We ran SCAN on the (110) surface of ZrSSe [Imma] (10.7 Å film) and found that its ionization potential is 6.02 eV. We ran LAK on a sheet of SnO [Pmn21] (3 layers) and found that its ionization potential is 5.22 eV. Experiment gives SnO (P4/nmm) an ionisation energy of 4.65 eV (film, p-type, measured in air, photoelectron spectroscopy in air). When the fluorite-type SrF2 (111) surface (6.6 Å slab) is calculated with PW91, the ionization potential is 7.24 eV. Experimentally, SrF2 (Fm-3m) has an ionisation energy of 10.96 eV (printed as work function, Fermi energy plus half the gap). We ran PW91 on the γ-CuBr (110) surface [No. 216] (3.9 Å slab) and found that its ionization potential is 4.92 eV. We ran PBEsol on an ultrathin sheet of HfPtS4 [No. 10] (2-layer) and found that its ionization potential is 6.11 eV. We ran r2SCAN+rVV10 on an ultrathin sheet of Sn2SSe3 [No. 6] (1L) (remark: doubtful) and found that its ionization potential is 6.43 eV. When the GeSiO4 (100) surface [No. 113] (8.7 Å slab) is calculated with PBEsol, the ionization potential is 8.21 eV. We ran rVV10 on an ultrathin sheet of Sc4SeTe5 [No. 8] (2-layer) and found that its ionization potential is 5.38 eV. When a sheet of SbBiSeTe2 [R3m] (1 layer) is calculated with PBE+D3(BJ) (remark: doubtful), the ionization potential is 5.09 eV. When the HfZrO4 (110) surface [No. 88] (7.1 Å slab) is calculated with PBEsol, the ionization potential is 5.83 eV. When a (100) film of HfO2 (about 8 Å thick, with S for the outermost O) is calculated with HSE06@PBE, the ionization potential is 7.22 eV. We ran r2SCAN on the Cd2Zn2S3Te (11-20) surface [No. 156] (4.0 Å slab) and found that its ionization potential is 6.24 eV.